DFT results

PBEsol+DMFT at 600 K with a fixed double counting, paramagnetic gives D03 Fe₃Ga (double counting: fixed, kelvin: 600) a charge gap of the paramagnetic DMFT solution of 0.0 eV, a maximum persistent local moment μ_loc (one Cartesian component, paramagnetic DMFT) of 2.3 μB and a maximum DMFT instantaneous local moment √⟨m_z²⟩ of 2.63 μB.